Calculated properties

We ran r2SCAN on β-Ga2O3 (C2/m) with 4.17% Ta occupancy of the Ga sublattice (N_Ta = 1.6×10²¹ cm⁻³) (periodically repeated neutral dopants, site with 6 O neighbors and point symmetry m, r2SCAN lattice constants of the pristine host, no SOC) (remark: not checked against measurements) and found that its mean energy of the minority-spin Ta d level in the conduction band above the valence band edge is 5.24 eV, its E − EV at the bottom of the minority-spin Ta d conduction-band level is 4.95 eV, its upper edge of the minority-spin tantalum d level in the conduction band above the valence-band maximum is 5.57 eV, its occupied fraction of the Ta d-derived minority-spin level inside the conduction band is 0.0 % and its Ta weight of the minority-spin Ta d level in the CB is 65 %.
We ran HSE06 on low-density amorphous InGaZnO4 (mass density 5.53 g/cm³) containing an O_i defect (site whose relaxed q = 0 state is a peroxy group, bonds in Å: first O to Ga 1.94 and In 2.19, second O to Ga 2.02 and In 2.14) (remark: a learned potential made the glass; not checked against measurements, and a related check on crystals missed; a single hole may be bound too weakly; one site in one model) and found that its effective electron correlation energy (U) is -1.07 eV.
When the N_i–B_Ga pair in wurtzite gallium mononitride [P63mc, no. 186] (charge 0, Cs symmetry, local vibrational mode: the 9th highest of 10, in a phonon gap) is calculated with r2SCAN (remark: its lab check passed, but had no case like this), the harmonic ¹⁴N → ¹⁵N isotope shift for the defect N atom is -1.5 cm^-1, the isotopic shift Δν in the harmonic approximation (¹⁰B relative to ¹¹B at the B atom of the defect) is 2.3 cm^-1 and the Δω_harm (¹⁴N → ¹⁵N at an N site 1.66 Å from the defect B) is -5.2 cm^-1.
We ran a mean-field microkinetic model on optB88-vdW//rev-vdW-DF2 (worse than guessing on published processes) on two-step (AB) thermal ALD of Rh on single-crystal Rh(100), A = Rh(CH2CHCH2)(CO)2, B = HCOOH (doses: 10 Pa for 2 s then 100 Pa for 10 s, with 5 s purges) (remark: this model missed its lab check; the model has no sink for the precursor's carbon, so any that stays limits growth; saturation is unsure, as dense layers rebuild the surface; no growth of Rh, with solid C favoured; that may be false, as this functional puts deposition too far uphill) and found that its net Rh GPC at 100 °C is 0.00 atoms/nm², its net Rh GPC at 200 °C is 0.00 atoms/nm² and its net Rh GPC at 300 °C is 0.011 atoms/nm².
When the reaction Si-C + HBr → Si-Br + H-C of one molecule with one Si-C bond in H-free amorphous silicon oxycarbide with 9 at.% C (Si42C10O64 model) (at one 1.85 Å bond picked as typical, with the attacked Si bonded to 3 O and 1 C, and the leaving C to 4 Si at angles of 106°, 114° and 122° to the bond, before the molecule comes) is calculated with r2SCAN+rVV10 (remark: the glass is a bond-switching model), the net atomic charge on the attacked Si (Bader) is 3.14 e and the Bader charge on the leaving C atom is -2.75 e.
We ran PW6B95-D3(BJ)//ωB97X-D3(BJ) on the gas-phase abstraction reaction of SiH(CH3)3 with CH3 to give Si(CH3)3 and CH4 and found that its ΔHr(T = 298 K) is -50.3 kJ/mol.
When the Si_As–Si_As pair in cubic gallium monoarsenide (charge -1, spin 1/2, about C2v symmetry, nucleus: As with 4 Ga at 2.45 to 2.49 Å, 4.01 Å from the atom with the most spin, mean of 2 alike) is calculated with HSE06 (remark: probably depends on the cell's size; the isotropic part lacks core polarization; in a test radical the isotropic part was over 25% off the all-electron value), the ⁷⁵As hyperfine principal component A1 (ordered by increasing magnitude) is -0.36 MHz, the ⁷⁵As A-tensor principal value (second largest in magnitude) is 0.72 MHz and the ⁷⁵As hyperfine principal component Azz (largest in magnitude) is 59.1 MHz.
We ran HSE06 on the Sc_Al–Ca_Al pair in 2H-aluminium nitride (charge +1, spin 1, about Cs symmetry, nucleus: Ca with 5 N at 2.18 to 2.75 Å, part of the defect, 2.22 Å from the atom with the most spin) (remark: the isotropic part lacks core polarization) and found that its a_iso for calcium-43 is -24.8 MHz and its anisotropic ⁴³Ca hyperfine constant b (A∥ = a + 2b) is -3.63 MHz.
We ran HSE06 on Ag_In in ordered In0.75Al0.25As [P-43m, no. 215] (ordered alloy) (remark: spin-orbit coupling matters here, and is left out; may be too deep; less sure for a partly filled d or f shell; a charge may not be stable) and found that its double acceptor level (1-/2-) above Ev is 0.76 eV and its double acceptor level (1-/2-) below Ec is 0.28 eV.
We ran r2SCAN with semicore states on an O atom (bonded to 2 In and 1 Zn at 1.97 to 2.10 Å) in amorphous In-Ga-Zn oxide (In:Ga:Zn = 2:1:3) (defect-free, quenched sample 3) (remark: such values missed their lab check; a learned potential made the glass) and found that its oxygen-17 quadrupolar coupling C_Q is 4.30 MHz.
We ran HSE06 on Ca_Pb in ordered PbZr0.5Ti0.5O3 [R3m, no. 160] (at the 3a Wyckoff position with 9 O nearest neighbours, average distance 2.77 Å) (remark: this charge state isn't settled) and found that its minimum Ca–O interatomic distance in charge state +4 is 2.40 Å, its off-centre displacement of the Ca atom at charge +4 is 0.23 Å, its minimum Ca–O interatomic distance in charge state +3 is 2.34 Å, its off-centre displacement of the Ca atom at charge +3 is 0.42 Å, its minimum Ca–O interatomic distance in charge state +2 is 2.35 Å and its off-centre displacement of the Ca atom at charge +2 is 0.29 Å.
We ran TASK on an O vacancy with added H and OH near the interface of SiO2 on the polar faces of 4H-SiC (0.9 Å into the amorphous SiO2 from interface 1, the Si face, (0001), of 4H-SiC against SiO2) (remark: one site in one model; shallow levels aren't counted; a lower structure may be missing) and found that its stable charge state in the p-type limit (EF at the top of the 4H-SiC valence band) is 2 e and its defect charge state with the Fermi level at the conduction band edge of 4H-SiC is 0.00 e.